DFT results

Within r2SCAN meta-GGA, interstitial O near the interface of amorphous Al2O3 on amorphous InGaZnO4 (4.1 Å into the amorphous InGaZnO4 from interface 2, bonded to 1 Ga + 1 O + 1 Zn at charge 0, bonded to 1 Al + 2 In + 1 Zn at charge -2) (remark: one site in one model; shallow levels aren't counted; includes a wider rearrangement of the stack; its depth differs with its charge) is found to have a stable charge state at the a-InGaZnO4 VBM of 0.00 e and a charge state of lowest formation energy at the conduction band minimum of amorphous InGaZnO4 of -2 e. Within HSE06 hybrid DFT, Zn_Si defect near the interface between amorphous SiO2 and the amorphous InGaZnO4 beneath it (a-SiO2 side, 0.8 Å from interface 2, site with 4 O nearest neighbors) (remark: one site in one model; shallow levels aren't counted; includes a wider rearrangement of the stack) is found to have a stable charge state at the a-InGaZnO4 VBM of 0.00 e and a charge state of lowest formation energy at the conduction band minimum of amorphous InGaZnO4 of -2 e.